## Sr4CuCoN4 (space group C2/m), +1% biaxial strain in the (001) plane
RPBE results
ΔE vs. the undeformed cell: 1.496 meV atom⁻¹
mean in-plane stress σ∥ (positive = tensile): 1.231 GPa

## trigonal Cu2InAlO4 (space group P-3m1)
PBE results
length of lattice vector a: 3.110 Å
c: 11.64 Å
density ρ: 5.668 g/cm³
mean NN distance: 1.916 Å
shortest O–X distance (X in the first shell): 1.858 Å
longest O–X distance (X = first-shell neighbor): 2.012 Å

## monoclinic CsRbSnBr3I3 (space group C2)
PBE results
ΔHf: -1.4 eV per atom

## tetragonal HfTaNiSi2 (space group I-4m2)
PBE results
remark: doubtful: it includes the strain energy of another functional's geometry
ΔHf: -0.4 eV per atom

## trigonal Hg2BeTe3 (space group P3m1)
MACE-MPA-0 (machine-learned potential) results
C44: 14.18 GPa
Hill-averaged Poisson ratio: 0.333
polycrystalline longitudinal elastic wave velocity vl: 2.973 km s⁻¹
transverse acoustic velocity vT in polycrystalline form: 1.488 km s⁻¹
θD^el: 156.5 K

## rutile HfO2 (space group P42/mnm)
vdW-DF2 results
remark: doubtful: it includes the strain energy of another functional's geometry
ΔHf: -3.8 eV per atom
experimental value: HfO2 (phase not stated): formation enthalpy = -1113 kJ/mol (298 K)

## rhombohedral LiVF3 (space group R-3), +0.5% equibiaxial strain in (0001)
PBEsol results
out-of-plane strain ε⊥ for the (0001) orientation: -0.392 %

## trigonal Ga3PAs2 (space group P3m1), +1.5% equibiaxial strain in (0001)
PET-MAD-S 1.6 (machine-learned potential) results
ΔE vs. the undeformed cell: 4.641 meV atom⁻¹
mean in-plane stress σ∥ (positive = tensile): 2.228 GPa